formula; case; functional; remark; shift of the onset of the O K-edge absorption (relative to the same atom without the defect) [eV]; shift of the centroid of the O K-edge absorption (relative to the same atom without the defect) [eV]
a-InGaZnO4 at a low density of 4.75 g/cm³; "O atom (of a hydroxyl; neighbours Zn at 2.21 Å (which has 4 O), In at 2.26 Å (6 O), In at 2.43 Å (6 O); H at 0.973 Å; 0.97 Å from the defect) at interstitial H (charge +1; as a hydroxyl; nearest metals Zn at 2.6 Å, In at 2.6 Å, In at 2.7 Å, Ga at 3.3 Å and Ga at 3.6 Å)"; r²SCAN with half a core hole; "such values missed their lab check; a learned potential made the glass; includes a lasting rearrangement of the glass"; 2.60; 1.14